{"compound": "wurtzite AlN with Y on 41.7% of the cation sites", "system": "stress-free, one quasi-random Al28Y20N48 cell", "method": "r²SCAN+rVV10", "mean Born effective charge of Al (perpendicular to c) [e]": 2.64, "mean Born effective charge of Al (along c) [e]": 2.74, "mean Born effective charge of Y (perpendicular to c) [e]": 3.17, "mean Born effective charge of Y (along c) [e]": 3.32, "mean Born effective charge of N (perpendicular to c) [e]": -2.86, "mean Born effective charge of N (along c) [e]": -2.98}
{"compound": "tetragonal (P42/nmc) ZrO2 with Al on 12.5% of the cation sites, Ti on 6.25% of the cation sites and compensating vacancies on 3.12% of the O sites", "system": "stress-free, one quasi-random Zr26Al4Ti2O62 cell", "method": "r²SCAN+rVV10", "remark": "the tetragonal cell is distorted, and is tetragonal only on average", "mean Born effective charge of Al [e]": 3.19, "mean Born effective charge of Zr [e]": 5.28, "mean Born effective charge of Ti [e]": 4.93, "mean Born effective charge of O [e]": -2.58}
{"compound": "P21/c Hf0.5Zr0.5O2 with 6.25% of the cations replaced by Al, charge-balanced by O vacancies at 1.56% site concentration", "system": "epitaxially strained to the (001) plane of the polar phase at +3% biaxial strain, in its own lowest-energy orientation, single Hf15Zr15Al2O63 SQS", "method": "r²SCAN+rVV10", "mean Born effective charge of Al [e]": 3.32, "mean Born effective charge of Hf [e]": 5.10, "mean Born effective charge of Zr [e]": 5.19, "mean Born effective charge of O [e]": -2.55}
{"compound": "wurtzite AlN doped with Be on 6.25% of cation sites and charge-compensated by vacancies on 2.08% of the N sites", "system": "zero external stress, random alloy modelled by one Al45Be3N47 SQS", "method": "r²SCAN+rVV10", "mean Born effective charge of Al (perpendicular to c) [e]": 2.51, "mean Born effective charge of Al (along c) [e]": 2.67, "mean Born effective charge of Be (perpendicular to c) [e]": 1.68, "mean Born effective charge of Be (along c) [e]": 1.85, "mean Born effective charge of N (perpendicular to c) [e]": -2.51, "mean Born effective charge of N (along c) [e]": -2.67}
{"compound": "monoclinic (P21/c) HfO2 with Al on 12.5% of the cation sites and compensating vacancies on 3.12% of the O sites", "system": "clamped to the polar phase's (001) plane at +2% biaxial strain, in its own lowest orientation, one quasi-random Hf28Al4O62 cell", "method": "r²SCAN+rVV10", "mean Born effective charge of Al [e]": 3.32, "mean Born effective charge of Hf [e]": 5.05, "mean Born effective charge of O [e]": -2.50}
{"compound": "wurtzite Al0.67Sc0.33N with Zn on 4.17% of the cation sites and Si on 4.17% of the cation sites", "system": "stress-free, one quasi-random Al28Sc16Si2Zn2N48 cell", "method": "r²SCAN+rVV10", "mean Born effective charge of Al (perpendicular to c) [e]": 2.66, "mean Born effective charge of Al (along c) [e]": 2.78, "mean Born effective charge of Sc (perpendicular to c) [e]": 2.99, "mean Born effective charge of Sc (along c) [e]": 3.24, "mean Born effective charge of Si (perpendicular to c) [e]": 3.18, "mean Born effective charge of Si (along c) [e]": 3.55}
{"compound": "wurtzite AlN with Zn on 16.7% of the cation sites and Ti on 16.7% of the cation sites", "system": "(0001) film at +3% biaxial strain, one quasi-random Al32Zn8Ti8N48 cell", "method": "r²SCAN+rVV10", "mean Born effective charge of Al (perpendicular to c) [e]": 2.68, "mean Born effective charge of Al (along c) [e]": 2.87, "mean Born effective charge of Zn (perpendicular to c) [e]": 1.91, "mean Born effective charge of Zn (along c) [e]": 2.06, "mean Born effective charge of Ti (perpendicular to c) [e]": 3.49, "mean Born effective charge of Ti (along c) [e]": 4.01}
{"compound": "w-AlN with 6.25% O on the anion sublattice and 2.08% compensating vacancies on the cation sublattice", "system": "(0001)-oriented film, -3% biaxial strain, Al47N45O3 supercell", "method": "r²SCAN+rVV10", "mean Born effective charge of Al (perpendicular to c) [e]": 2.52, "mean Born effective charge of Al (along c) [e]": 2.65, "mean Born effective charge of N (perpendicular to c) [e]": -2.50, "mean Born effective charge of N (along c) [e]": -2.60, "mean Born effective charge of O (perpendicular to c) [e]": -1.97, "mean Born effective charge of O (along c) [e]": -2.51}
{"compound": "wurtzite Al0.67Sc0.33N with B on 2.08% of the cation sites", "system": "stress-free, one quasi-random Al31Sc16BN48 cell", "method": "r²SCAN+rVV10", "mean Born effective charge of Al (perpendicular to c) [e]": 2.64, "mean Born effective charge of Al (along c) [e]": 2.79, "mean Born effective charge of Sc (perpendicular to c) [e]": 3.01, "mean Born effective charge of Sc (along c) [e]": 3.26, "mean Born effective charge of B (perpendicular to c) [e]": 2.28, "mean Born effective charge of B (along c) [e]": 2.73}
{"compound": "wurtzite-type AlN containing Zr at 6.25% of cation sites and charge-balancing cation vacancies at 2.08% of cation sites", "system": "(0001) thin film under +3% biaxial strain, one quasirandom Al44Zr3N48 supercell", "method": "r²SCAN+rVV10", "mean Born effective charge of Al (perpendicular to c) [e]": 2.58, "mean Born effective charge of Al (along c) [e]": 2.79, "mean Born effective charge of Zr (perpendicular to c) [e]": 3.70, "mean Born effective charge of Zr (along c) [e]": 4.38, "mean Born effective charge of N (perpendicular to c) [e]": -2.59, "mean Born effective charge of N (along c) [e]": -2.83}
{"compound": "charge-compensated Al-doped tetragonal Hf0.5Zr0.5O2 (P42/nmc) with Al on 12.5% of cation sites and vacancies on 3.12% of O sites", "system": "epitaxially strained to the (111) plane of the polar phase at 0% biaxial strain, in its own lowest-energy orientation, single Hf14Zr14Al4O62 SQS", "method": "r²SCAN+rVV10", "remark": "the tetragonal cell is distorted, and is tetragonal only on average", "mean Born effective charge of Al [e]": 3.17, "mean Born effective charge of Hf [e]": 5.15, "mean Born effective charge of Zr [e]": 5.25, "mean Born effective charge of O [e]": -2.55}
{"compound": "wurtzite-type Al0.75Sc0.25N containing Ge at 12.5% of cation sites and charge-balancing cation vacancies at 4.17% of cation sites", "system": "zero external stress, random alloy modelled by one Al28Sc12Ge6N48 SQS", "method": "r²SCAN+rVV10", "mean Born effective charge of Al (perpendicular to c) [e]": 2.64, "mean Born effective charge of Al (along c) [e]": 2.71, "mean Born effective charge of Ge (perpendicular to c) [e]": 3.16, "mean Born effective charge of Ge (along c) [e]": 3.34, "mean Born effective charge of Sc (perpendicular to c) [e]": 3.01, "mean Born effective charge of Sc (along c) [e]": 3.35}
{"compound": "monoclinic (P21/c) HfO2 with Al on 3.12% of the cation sites and F on 1.56% of the anion sites", "system": "stress-free, one quasi-random Hf31AlO63F cell", "method": "r²SCAN+rVV10", "mean Born effective charge of Al [e]": 3.40, "mean Born effective charge of Hf [e]": 5.11, "mean Born effective charge of O [e]": -2.55, "mean Born effective charge of F [e]": -1.50}
{"compound": "tetragonal P42/nmc phase of Hf0.5Zr0.5O2 with Al (3.12% of cation sites) and Sc (3.12% of cation sites), charge-balanced by vacancies on 1.56% of the O sublattice", "system": "zero external stress, random alloy modelled by one Hf15Zr15AlScO63 SQS", "method": "r²SCAN+rVV10", "remark": "the tetragonal cell is distorted, and is tetragonal only on average", "mean Born effective charge of Al [e]": 3.21, "mean Born effective charge of Hf [e]": 5.21, "mean Born effective charge of Zr [e]": 5.36, "mean Born effective charge of Sc [e]": 3.91, "mean Born effective charge of O [e]": -2.63}
{"compound": "B-substituted wurtzite Al0.67Sc0.33N (16.7% cation-site substitution)", "system": "(0001) thin film under -3% biaxial strain, one quasirandom Al24Sc16B8N48 supercell", "method": "r²SCAN+rVV10", "mean Born effective charge of Al (perpendicular to c) [e]": 2.63, "mean Born effective charge of Al (along c) [e]": 2.75, "mean Born effective charge of Sc (perpendicular to c) [e]": 3.22, "mean Born effective charge of Sc (along c) [e]": 3.29, "mean Born effective charge of B (perpendicular to c) [e]": 2.54, "mean Born effective charge of B (along c) [e]": 2.15}
{"compound": "Sc-substituted wurtzite AlN (50% cation-site substitution)", "system": "zero external stress, random alloy modelled by one Al24Sc24N48 SQS", "method": "r²SCAN+rVV10", "mean Born effective charge of Al (perpendicular to c) [e]": 2.70, "mean Born effective charge of Al (along c) [e]": 2.88, "mean Born effective charge of Sc (perpendicular to c) [e]": 3.04, "mean Born effective charge of Sc (along c) [e]": 3.32, "mean Born effective charge of N (perpendicular to c) [e]": -2.87, "mean Born effective charge of N (along c) [e]": -3.10}
{"compound": "wurtzite AlN doped with Be on 12.5% of cation sites and charge-compensated by vacancies on 4.17% of the N sites", "system": "zero external stress, random alloy modelled by one Al42Be6N46 SQS", "method": "r²SCAN+rVV10", "mean Born effective charge of Al (perpendicular to c) [e]": 2.50, "mean Born effective charge of Al (along c) [e]": 2.65, "mean Born effective charge of Be (perpendicular to c) [e]": 1.60, "mean Born effective charge of Be (along c) [e]": 1.69, "mean Born effective charge of N (perpendicular to c) [e]": -2.49, "mean Born effective charge of N (along c) [e]": -2.64}
{"compound": "wurtzite-type AlN with gallium substituted on 12.5% and lutetium on 12.5% of the cation sites", "system": "zero external stress, random alloy modelled by one Al36Ga6Lu6N48 SQS", "method": "r²SCAN+rVV10", "mean Born effective charge of Al (perpendicular to c) [e]": 2.58, "mean Born effective charge of Al (along c) [e]": 2.71, "mean Born effective charge of Lu (perpendicular to c) [e]": 2.81, "mean Born effective charge of Lu (along c) [e]": 3.04, "mean Born effective charge of Ga (perpendicular to c) [e]": 2.59, "mean Born effective charge of Ga (along c) [e]": 2.79}
{"compound": "wurtzite-type AlN with magnesium substituted on 12.5% and tungsten on 4.17% of the cation sites", "system": "zero external stress, random alloy modelled by one Al40Mg6W2N48 SQS", "method": "r²SCAN+rVV10", "mean Born effective charge of Al (perpendicular to c) [e]": 2.58, "mean Born effective charge of Al (along c) [e]": 2.73, "mean Born effective charge of Mg (perpendicular to c) [e]": 1.83, "mean Born effective charge of Mg (along c) [e]": 2.06, "mean Born effective charge of W (perpendicular to c) [e]": 3.33, "mean Born effective charge of W (along c) [e]": 4.40}
{"compound": "wurtzite AlN with In on 8.33% of the cation sites", "system": "(0001) film at -3% biaxial strain, one quasi-random Al44In4N48 cell", "method": "r²SCAN+rVV10", "mean Born effective charge of Al (perpendicular to c) [e]": 2.53, "mean Born effective charge of Al (along c) [e]": 2.67, "mean Born effective charge of In (perpendicular to c) [e]": 2.58, "mean Born effective charge of In (along c) [e]": 2.75, "mean Born effective charge of N (perpendicular to c) [e]": -2.54, "mean Born effective charge of N (along c) [e]": -2.68}
{"compound": "Y-substituted wurtzite Al0.67Sc0.33N (8.33% cation-site substitution)", "system": "(0001) thin film under 0% biaxial strain, one quasirandom Al28Sc16Y4N48 supercell", "method": "r²SCAN+rVV10", "mean Born effective charge of Al (perpendicular to c) [e]": 2.67, "mean Born effective charge of Al (along c) [e]": 2.75, "mean Born effective charge of Sc (perpendicular to c) [e]": 3.01, "mean Born effective charge of Sc (along c) [e]": 3.28, "mean Born effective charge of Y (perpendicular to c) [e]": 3.20, "mean Born effective charge of Y (along c) [e]": 3.37}
{"compound": "wurtzite-type Al0.75Sc0.25N with zinc substituted on 8.33% and zirconium on 8.33% of the cation sites", "system": "zero external stress, random alloy modelled by one Al28Sc12Zr4Zn4N48 SQS", "method": "r²SCAN+rVV10", "mean Born effective charge of Al (perpendicular to c) [e]": 2.65, "mean Born effective charge of Al (along c) [e]": 2.78, "mean Born effective charge of Zr (perpendicular to c) [e]": 3.85, "mean Born effective charge of Zr (along c) [e]": 4.33, "mean Born effective charge of Sc (perpendicular to c) [e]": 3.05, "mean Born effective charge of Sc (along c) [e]": 3.34}
{"compound": "Al,V-codoped polar orthorhombic HfO2 (Pca2₁) with 6.25% Al and 6.25% V on the cation sites", "system": "zero external stress, random alloy modelled by one Hf28Al2V2O64 SQS", "method": "r²SCAN+rVV10", "mean Born effective charge of Al [e]": 3.49, "mean Born effective charge of Hf [e]": 5.23, "mean Born effective charge of V [e]": 5.64, "mean Born effective charge of O [e]": -2.57}
{"compound": "P21/c-phase ZrO2 with 12.5% of the cation sites taken by Al and 6.25% of the anion sites taken by F", "system": "zero external stress, random alloy modelled by one Zr28Al4O60F4 SQS", "method": "r²SCAN+rVV10", "mean Born effective charge of Al [e]": 3.36, "mean Born effective charge of Zr [e]": 5.19, "mean Born effective charge of O [e]": -2.55, "mean Born effective charge of F [e]": -1.47}
{"compound": "wurtzite AlN with Ca on 18.8% of the cation sites and compensating vacancies on 6.25% of the N sites", "system": "stress-free, one quasi-random Al39Ca9N45 cell", "method": "r²SCAN+rVV10", "mean Born effective charge of Al (perpendicular to c) [e]": 2.51, "mean Born effective charge of Al (along c) [e]": 2.59, "mean Born effective charge of Ca (perpendicular to c) [e]": 2.24, "mean Born effective charge of Ca (along c) [e]": 2.43, "mean Born effective charge of N (perpendicular to c) [e]": -2.62, "mean Born effective charge of N (along c) [e]": -2.73}
{"compound": "wurtzite Al0.67Sc0.33N doped with Be on 6.25% of cation sites and charge-compensated by vacancies on 2.08% of the N sites", "system": "zero external stress, random alloy modelled by one Al29Sc16Be3N47 SQS", "method": "r²SCAN+rVV10", "mean Born effective charge of Al (perpendicular to c) [e]": 2.61, "mean Born effective charge of Al (along c) [e]": 2.76, "mean Born effective charge of Sc (perpendicular to c) [e]": 3.00, "mean Born effective charge of Sc (along c) [e]": 3.26, "mean Born effective charge of Be (perpendicular to c) [e]": 1.80, "mean Born effective charge of Be (along c) [e]": 1.69}
{"compound": "wurtzite AlN with Y on 8.33% of the cation sites, with the dopants filling whole columns along c", "system": "stress-free, Al44Y4N48 cell", "method": "r²SCAN+rVV10", "mean Born effective charge of Al (perpendicular to c) [e]": 2.56, "mean Born effective charge of Al (along c) [e]": 2.65, "mean Born effective charge of Y (perpendicular to c) [e]": 3.31, "mean Born effective charge of Y (along c) [e]": 3.52, "mean Born effective charge of N (perpendicular to c) [e]": -2.62, "mean Born effective charge of N (along c) [e]": -2.72}
{"compound": "tetragonal (P42/nmc) Hf0.5Zr0.5O2 with Al on 12.5% of the cation sites, Si on 6.25% of the cation sites and compensating vacancies on 3.12% of the O sites", "system": "stress-free, one quasi-random Hf13Zr13Al4Si2O62 cell", "method": "r²SCAN+rVV10", "remark": "the tetragonal cell is distorted, and is tetragonal only on average", "mean Born effective charge of Al [e]": 3.21, "mean Born effective charge of Hf [e]": 5.10, "mean Born effective charge of Zr [e]": 5.20, "mean Born effective charge of Si [e]": 3.67, "mean Born effective charge of O [e]": -2.49}
{"compound": "Al,Ta-codoped polar orthorhombic HfO2 (Pca2₁) with 6.25% Al and 6.25% Ta on the cation sites", "system": "(001) thin film under 0% biaxial strain, one quasirandom Hf28Al2Ta2O64 supercell", "method": "r²SCAN+rVV10", "mean Born effective charge of Al [e]": 3.43, "mean Born effective charge of Hf [e]": 5.19, "mean Born effective charge of Ta [e]": 6.13, "mean Born effective charge of O [e]": -2.57}
{"compound": "monoclinic Hf0.5Zr0.5O2 of space group P21/c doped with Al (12.5% of cation sites) and Ti (6.25% of cation sites), compensated by vacancies on 3.12% of O sites", "system": "zero external stress, random alloy modelled by one Hf13Zr13Al4Ti2O62 SQS", "method": "r²SCAN+rVV10", "mean Born effective charge of Al [e]": 3.32, "mean Born effective charge of Hf [e]": 5.14, "mean Born effective charge of Zr [e]": 5.14, "mean Born effective charge of Ti [e]": 5.05, "mean Born effective charge of O [e]": -2.53}
{"compound": "wurtzite-type AlN with zinc substituted on 4.17% and silicon on 4.17% of the cation sites", "system": "zero external stress, random alloy modelled by one Al44Zn2Si2N48 SQS", "method": "r²SCAN+rVV10", "mean Born effective charge of Al (perpendicular to c) [e]": 2.54, "mean Born effective charge of Al (along c) [e]": 2.69, "mean Born effective charge of Zn (perpendicular to c) [e]": 1.72, "mean Born effective charge of Zn (along c) [e]": 1.89, "mean Born effective charge of Si (perpendicular to c) [e]": 3.05, "mean Born effective charge of Si (along c) [e]": 3.25}
{"compound": "Gd-substituted wurtzite AlN (8.33% cation-site substitution)", "system": "(0001) thin film under -1% biaxial strain, one quasirandom Al44Gd4N48 supercell", "method": "r²SCAN+rVV10", "mean Born effective charge of Al (perpendicular to c) [e]": 2.56, "mean Born effective charge of Al (along c) [e]": 2.70, "mean Born effective charge of Gd (perpendicular to c) [e]": 3.20, "mean Born effective charge of Gd (along c) [e]": 3.32, "mean Born effective charge of N (perpendicular to c) [e]": -2.61, "mean Born effective charge of N (along c) [e]": -2.75}